Within PBEsol ΔSCF on r2SCAN+rVV10 geometries, a C atom (bonded to 2 C and N) of intact adsorbed aniline on hydroxylated α-Al2O3(0001), with 5.1 terminal OH and 5.1 bridging OH per nm² (coverage 0.73 per nm²) (remark: at best metastable, as a reacted form is lower; a bond of the surface opens) is found to have a binding energy Eb of the carbon 1s level with respect to the vacuum level of the surface without adsorbates (calibrated to one measured line) of 292.19 eV.
Within HSE06 ΔSCF on r2SCAN+rVV10 geometries, a C atom (bonded to 2 H, C and Zn; C-C 1.53 Å, C-Zn 1.99 Å) of intact adsorbed ZnEt2 on bare β-Si3N4(10-10) (coverage 0.76 per nm²) (remark: its lab check passed, but had no case like this; at best metastable, as a reacted form is lower) is found to have a binding energy Eb of the carbon 1s level with respect to the vacuum level of the surface without adsorbates (calibrated to one measured line) of 287.75 eV.
Within HSE06 ΔSCF on r2SCAN+rVV10 geometries, a C atom (in C2H6Al; bonded to 3 H and Al; C-Al 1.95 Å) of the adsorbed product of the step O-H* + AlMe3 → O-AlMe2* + CH4 on anatase TiO₂(001) hydroxylated to 4.7 terminal OH groups/nm² (0.78 nm⁻² coverage) (remark: its lab check passed, but had no case like this; the real surface's full reconstruction is left out; the product may have lower forms) is found to have a binding energy Eb of the carbon 1s level with respect to the vacuum level of the surface without adsorbates (calibrated to one measured line) of 288.07 eV.
A C atom (in C4H12NO3Si; bonded to 3 H and C; C-C 1.51 Å) of the adsorbed product of the step O-SiH2(NEt2)* + O3 → O-SiH2(NEtCHMe-OOOH)* (earlier: SiH2(NEt2)2 binds at O-H and loses NEt2 as HNEt2) on (101)-oriented α-cristobalite SiO₂ with a single-silanol surface concentration of 4.9 × 10¹⁴ cm⁻² (0.61 nm⁻² coverage) was studied in PBEsol ΔSCF on r2SCAN+rVV10 geometries (remark: its lab check passed, but had no case like this; the product may have lower forms), where its binding energy Eb of the carbon 1s level with respect to the vacuum level of the surface without adsorbates (calibrated to one measured line) equals 290.81 eV.
Within HSE06 ΔSCF on r2SCAN+rVV10 geometries, a C atom (in C4H12NSi; bonded to 2 H, N and C; one of 2 alike) of the adsorbed product of the step SiH2(NEt2)2 → SiH2(NEt2)* + NEt2* on pristine monoclinic HfO₂(1̄11) (0.76 nm⁻² coverage) (remark: its lab check passed, but had no case like this; the product may have lower forms) is found to have a binding energy Eb of the carbon 1s level with respect to the vacuum level of the surface without adsorbates (calibrated to one measured line) of 291.28 eV.
Within HSE06 ΔSCF on r2SCAN+rVV10 geometries, a C atom (in CH3; bonded to 3 H, and to Zn of the surface) of the adsorbed product of the step GaMe3 → GaMe2* + Me* on bare wurtzite ZnO(10-10) (coverage 0.75 per nm²) (remark: its lab check passed, but had no case like this; the product may have lower forms) is found to have a binding energy Eb of the carbon 1s level with respect to the vacuum level of the surface without adsorbates (calibrated to one measured line) of 287.67 eV.
A C atom (in C2H6Ga; bonded to 3 H and Ga; one of 2 alike) of reacted GaMe3 (split into C2H6ClGa (with Cl from the slab, on Cl) and CH3 (on Ge)) on dimerized (100) surface of Si₀.₅Ge₀.₅ with (2×1) periodicity and one chlorine atom adsorbed on each dimer atom (0.82 nm⁻² coverage) was studied in r2SCAN ΔSCF on r2SCAN+rVV10 geometries (remark: its lab check passed, but had no case like this; one random arrangement of the alloy; other products may be lower), where its binding energy Eb of the carbon 1s level with respect to the vacuum level of the surface without adsorbates (calibrated to one measured line) equals 289.10 eV.
A C atom (in C4H10AlO; bonded to H, O and 2 C) of the adsorbed product of the step AlMe2(OiPr) → AlMe(OiPr)* + Me* on Cu(111) (clean surface) (1.14 nm⁻² coverage) was studied in r2SCAN ΔSCF on r2SCAN+rVV10 geometries (remark: its lab check passed, but had no case like this; the product may have lower forms), where its binding energy of the C 1s photoemission line (zero at the Fermi level, calibrated using one measured line) equals 286.38 eV.
Within r2SCAN ΔSCF on r2SCAN+rVV10 geometries, a C atom (bonded to 2 H, C and Al; C-C 1.54 Å, C-Al 1.98 Å) of intact adsorbed AlEt3 on bare monoclinic ZrO2(-111) (coverage 0.75 per nm²) (remark: its lab check passed, but had no case like this) is found to have a binding energy Eb of the carbon 1s level with respect to the vacuum level of the surface without adsorbates (calibrated to one measured line) of 287.99 eV.